compound & symmetry & theory & atomic volume [A^3/atom] \\
\hline
CoCu₅ & No. 65 & hybrid DFT (HSE06) & 12 \\